crystal; space group; method; remark; formation energy [eV per atom]; observed
TiPdS2; P-6m2, #187; r2SCAN+rVV10; -; -1.1; -
Cs3Rb2CuSbP; R3m; PET-OMat-S (machine-learned potential); -; -0.3; -
ZrSc2Pt3Hg3; Amm2; PET-OMAD-S (machine-learned potential); -; -0.7; -
HfTiSn2Se2Te6; P1, #1; HSE06+D3(BJ); doubtful: it includes the strain energy of another functional's geometry; -0.5; -
B4PNSb2; Pmm2, #25; r2SCAN; -; 0.4; -
Sr2Mg2SiGe; Pmc2_1, #26; PBEsol+D3(BJ); doubtful: it includes the strain energy of another functional's geometry; -0.6; -
MoAl3; P6_3/mmc, #194; PBEsol; -; -0.1; -
CsBi2; Fd-3m; PBEsol; doubtful; -0.4; -
C14H4S12; P21; rVV10; -; 0.2; -
RhSb2; P21/c; N12; -; -0.5; -
Y6Al2CN; P4/mmm, #123; PBEsol; -; -0.7; -
Rb2TlLuCl6; P4/mmm; rev-vdW-DF2; -; -1.9; -
Sb2O3 (antimony trioxide); Pmmn, #59; rev-vdW-DF2; -; -1.3; Sb4O6 (senarmontite, cubic, Fd-3m): formation enthalpy -336.8 kcal/mol
W3N; P6_322, #182; r2SCAN; -; 0.0; -
CsAgF3; I4/mcm, #140; SevenNet-0 (machine-learned potential); -; -1.8; -
Cs3MnCl5; I4/mcm, #140; r2SCAN+rVV10; -; -2.2; -